Computed values

crystal, symmetry, functional, V/N [A^3/atom]
Ga2AlPAs2, P3m1, r2SCAN+D3(BJ)-ATM, 21.7
Co3NiSi8, Pmmm, SevenNet-l3i5 (machine-learned potential), 12.9